First-principles data

Compound & Space group & System & Functional & Remark & Result \\
\hline
Al$_4$Ca & I4/mmm & randomly distributed Ca vacancies, 30% of Ca sites, equivalent to 6.0 per 100 total lattice sites & DFT-PBEsol & a cell changed shape, which a film might not allow & g(E$_F$), electronic density of states per atom at the Fermi level 0.30 states/(eV atom) \\
Pd5B2 & C2/c & r2SCAN structure, axes b < c < a & r²SCAN + Boltzmann transport with a constant mean free path & this method missed its lab check; a component's sign depends on the scattering that is assumed; the bands' parts of the mean Hall coefficient nearly cancel, so unequal scattering could change even its sign & low-field ordinary Hall constant at 295 K, averaged over field directions (positive if hole-like) 0.712 ×10⁻¹⁰ m³/C \\
zinc-blende GaP & F$\bar{4}$3m & Si incorporated on the P sublattice, net charge -1 e & hybrid DFT (HSE06) & - & onsite force constant Φ$_{ii}$ of the silicon atom along any direction 14.6 eV/Å² \\
pristine rhodium (111) substrate & - & O atom (in O3Ru; bonded to Ru) of reacted RuO4 (split into O3Ru (on Rh) and O (on Rh)), surface coverage 1.01 nm⁻² & PBEsol ΔSCF on r²SCAN+rVV10 geometries & not checked against measurements; other products may be lower & chemical shift of the oxygen 1s binding energy relative to oxygen bonded to ruthenium in RuO$_4$ vapour, corrected by adding the work function of the adsorbate-free surface -4.62 eV \\
OH* → H* + O* on Al-terminated θ-CuAl$_2$(001) & - & - & rev-vdW-DF2 & not checked against measurements & ΔE of reaction with adsorbates at infinite separation -0.71 eV \\
a shorted capacitor of wurtzite Al0.67Sc0.33N (0001) between Ti-ended TiN(111) electrodes & - & 8 cation planes thick, ordered alloy with zigzag chains of the rarer cation, rock-salt TiN strained to fit the film, abrupt single-domain model, with 1/3 N removed for each outermost cation at its top interface & r²SCAN+rVV10 & not checked against measurements; the electrode is strained by up to 5.6%; such voltages were far off in lab checks, mostly with the wrong sign & built-in bias V$_{bi}$ (TE minus BE electron barrier, D = 0) -0.66 V \\
one Ar atom on free-standing graphene with a 21.8° tilt boundary of pentagons and heptagons & - & - & transition-state theory on HSE06-D3(BJ) on r²SCAN+rVV10 geometries & not checked against measurements; bonds of the sheet break open; rough, by a factor of ten or more; no tunnelling & log10(rate/s⁻¹) for single-pore barrier crossing from the gas (p = 1 bar, T = 25 °C) -260.9; log10(rate/s⁻¹) for single-pore barrier crossing from the gas (p = 1 bar, T = 400 °C) -112.5 \\
N$_2$H$_4$* decomposition to NH$_2$NH* and H* on the (0001) face of ruthenium carrying 2.5 acetylacetonate groups per square nanometer & - & 1.59 nm² cell, acac: acetylacetonate & RPBE//rev-vdW-DF2 & the barrier may be too high, as the path starts above the reactants' lowest state & forward activation barrier from the adsorbed reactant 0.99 eV; E$_a$ of the reverse step, with the products adsorbed apart as the reference 1.56 eV \\